DFT results

Crystal, Space group, Functional, Result
RhPtCu2, C2/m, DFT-r2SCAN, C44 118 GPa; C55 75.6 GPa; C66 57.0 GPa; C15 12.8 GPa; C25 18.3 GPa; C35 -37.5 GPa
tetragonal AuRu2Ti3, P4/mmm, DFT-r2SCAN, C11 341 GPa; C12 106 GPa; C13 161 GPa; C33 231 GPa; C44 77.9 GPa; C66 64.4 GPa
orthorhombic Au2PdZr, Pmmn, DFT-r2SCAN, C44 68.1 GPa; C55 44.7 GPa; C66 40.8 GPa
C2H10Br2N4OS2, P2/c, r²SCAN+rVV10, C46 -0.6 GPa
rhombohedral Mg9La2Sr, R-3m, DFT-r2SCAN, C11 54.8 GPa; C12 24.8 GPa; C13 19.7 GPa; C33 68.7 GPa; C44 20.8 GPa; C14 0.1 GPa
orthorhombic La2Ba2O5, Pnma, DFT-r2SCAN, C44 30.5 GPa; C55 20.9 GPa; C66 24.3 GPa
Ti5VC3, C2/m, DFT-r2SCAN, C44 99.6 GPa; C55 147 GPa; C66 98.4 GPa; C15 -4.0 GPa; C25 14.5 GPa; C35 2.5 GPa
MgNi2Ir, Cmmm, DFT-r2SCAN, C44 150 GPa; C55 64.9 GPa; C66 149 GPa
monoclinic Pt2Mg3Ca2, C2/m, DFT-r2SCAN, C44 40.2 GPa; C55 26.8 GPa; C66 31.6 GPa; C15 2.0 GPa; C25 3.1 GPa; C35 7.9 GPa
cubic Fe4ScSb12, Im-3, DFT-r2SCAN, C11 173 GPa; C12 24.8 GPa; C44 41.3 GPa
tetragonal MgY2, P4/mmm, DFT-r2SCAN, C11 61.4 GPa; C12 24.9 GPa; C13 38.5 GPa; C33 49.8 GPa; C44 41.1 GPa; C66 36.1 GPa
V5Mo3, Cmmm, DFT-r2SCAN, C11 317 GPa; C12 197 GPa; C13 164 GPa; C22 301 GPa; C23 152 GPa; C33 360 GPa